DFT results

We ran r2SCAN+rVV10 on vacancy-compensated Pb-doped ZrO₂ in the antipolar Pbca structure, 9.38% Pb on cation sites, 4.69% V_O on O sites (zero stress, one Zr₂₉Pb₃O₆₁ special quasirandom structure (SQS)) and found that its effective number of nearest neighbors of Pb is 5.6, its average bond length of Pb is 2.427 Å, its effective number of nearest neighbors of Zr is 6.5, its average bond length of Zr is 2.138 Å, its effective number of nearest neighbors of O is 3.3 and its average bond length of O is 2.144 Å.
When rutile TiO2 with 1 Pb for Ti and 1 O vacancy in 16 formula units (lowest arrangement found, stress-free, space group Cm) is calculated with r2SCAN+rVV10 (remark: not checked against measurements; the rutile cell is partly reconstructed; the rutile cell can't hold a distortion that may lower it), the effective number of neighbours coordinating lead is 4.3, the largest deviation of Pb from its ideal lattice site is 0.91 Å and the largest deviation of O from its ideal lattice site is 0.17 Å.